DFT results

Crystal, System, Method, Remark, Result
a-SiO2 (4.1 F/nm²), "etch step (*O)2SiF2 + HF(g) + NH3(g) → (*O)SiF3 + *OH + NH3(g) (HF breaking the Si-O back bond, with NH3 as the proton's relay), at the Si atom initially bonded to two F (1.56, 1.58 Å) and two O (1.60, 1.61 Å), 1.61 Å bond cleaved, 1.45 nm² surface cell", HSE06-D3(BJ)//r2SCAN+rVV10, "r2SCAN+rVV10 missed its lab check on barriers; a barrierless path may exist; a higher saddle may lie on the way; a lower adsorbed state, with the proton already passed, may exist; one patch of a glass that a learned potential made; one site of one small amorphous model; the saddle covers only a later part of the step; the surface is metastable, as it has a lower form", "E(TS) − E(adsorbed reactants) 0.25 eV; overall energy barrier (largest increase from any state to a subsequent one, including desorption) 0.91 eV"
otherwise H-covered Si(111), "reaction B2H6(g) → BH3* + BH3(g) (dissociative adsorption) at two neighbouring top atoms (bare Si and bare Si), 1.15 nm² cell", rev-vdW-DF2//r2SCAN+rVV10, r2SCAN+rVV10 missed its lab check on barriers; a lower path may exist; the products lie above the transition state; the saddle covers only part of the step, "surface reaction barrier from the adsorbed reactant, E_act 0.18 eV; TS energy vs. separated reactants -0.17 eV; overall energy barrier including desorption (largest rise from any state to a later one) 0.93 eV"